DFT results

Q: What does mBEEF give for the Mg-Ga-Al compound MgGa2Al2 (I4/mmm)?
A: The DOS near EF (about ±0.2 eV) is 0.290 states/eV per atom.